DFT results

compound  method  remark  valence offset (film less substrate) [eV]  conduction offset (film less substrate) [eV]
t-ZrO2(100)/cubic Y2O3(110)  r2SCAN+rVV10 with HSE06 band edges  -  0.29  0.30
Pnma SrV2O6(001) on Pca21 HfO2(110)  r2SCAN+rVV10 with HSE06 band edges  -  -0.67  -2.51
cubic CdS(110)/cubic GaSb(110)  r2SCAN+rVV10 with HSE06 band edges  -  -1.93  -0.43
orthorhombic CaCl2(100)/hexagonal WS2(0001)  r2SCAN+rVV10 with HSE06 band edges  -  -3.37  2.18
trigonal InSiTe3(0001)/zircon-type YVO4(100)  r2SCAN+rVV10 with HSE06 band edges  -  3.07  -0.51
tetragonal ZnGeAs2(100)/tetragonal AlInAs2(001) [zincblende (100)], fit 3  r2SCAN+rVV10  not checked against measurements  0.36  -0.18
I-42d CuBSe2(103) on Pnnm RuP2(001)  r2SCAN+rVV10 with HSE06 band edges  -  -0.25  1.05
tetragonal CdSiAs2(110)/B3 BeTe(110)  r2SCAN+rVV10 with HSE06 band edges  not checked against measurements  0.12  -0.81